Ni2B [I4/mcm], -1.2% uniaxial deformation along [001]
functional: PET-OMAD-S (machine-learned potential)
strain energy per atom: 1.073 meV per atom
σ (uniaxial, tension positive): -3.382 GPa

Ta4W [R-3m], -3% uniaxial deformation along [11-20]
functional: EAM (force field)
strain energy per atom: 11.22 meV per atom
σ (uniaxial, tension positive): -6.687 GPa

Mg2Zn3S4Te [R3m], +1.5% biaxial strain in the (0001) plane
functional: SevenNet-0 (machine-learned potential)
strain energy per atom: 3.282 meV per atom
mean in-plane stress σ_∥ (positive = tensile): 1.475 GPa

GaAlNP [R3m], ε_biax = +1% in the (0001) plane
functional: TM
strain energy per atom: 1.953 meV per atom
mean in-plane stress σ_∥ (positive = tensile): 2.227 GPa

BSi2As [I-42d], ε_biax = -0.75% in the (001) plane
functional: SOGGA
strain energy per atom: 1.265 meV per atom
mean in-plane stress σ_∥ (positive = tensile): -1.610 GPa

TaRuSb [F-43m], +1.2% uniaxial strain along [001]
functional: PET-OMAD-S (machine-learned potential)
strain energy per atom: 1.320 meV per atom
σ (uniaxial, tension positive): 1.924 GPa

ZrS2 [R-3m], (0001)-plane biaxial strain: +1%, cell clamped out of plane
functional: r2SCAN+D3(BJ)
strain energy per atom: 2.396 meV per atom
mean in-plane stress σ_∥ (positive = tensile): 1.641 GPa

L12 FePt3, ε_biax = -1.6% in the (001) plane
functional: MEAM (force field)
remark: not the ground state
strain energy per atom: 5.840 meV per atom
mean in-plane stress σ_∥ (positive = tensile): -4.314 GPa

ZnIn2SnO6 [R3], +1.2% uniaxial deformation along [0001]
functional: MACE-MPA-0 (machine-learned potential)
strain energy per atom: 0.841 meV per atom
σ (uniaxial, tension positive): 1.792 GPa

TaIrSi [F-43m], -2.25% biaxial strain in the (001) plane, other dimensions held
functional: DFT-r2SCAN
strain energy per atom: 29.41 meV per atom
mean in-plane stress σ_∥ (positive = tensile): -12.65 GPa

BiIn2SbTe6 [Cm], [100]–[010] shear strain: +4.5%
functional: rVV10
strain energy per atom: 1.433 meV per atom
shear stress τ: 0.298 GPa

chalcopyrite CdSnP2, [110]–[001] shear strain: +4.5%
functional: DFT-r2SCAN
strain energy per atom: 6.936 meV per atom
shear stress τ: 1.933 GPa